{"formula": "dissociation of adsorbed MoI into adsorbed Mo and I on Mo(110) with 14.3 preadsorbed Si atoms per nm²", "case": "slab cell with a surface area of 1.12 nm²", "xc": "optB88-vdW//rev-vdW-DF2", "remark": "the same calculation in rev-vdW-DF2 missed its lab check on clean surfaces' barriers; the surface itself rearranges; an adsorbed state may be short-lived; the layer rearranges into a higher form than its reference, and a lower one may exist; the top lies below the separated reactants or products", "energy barrier for the surface reaction from the adsorbed initial state [eV]": 0.19}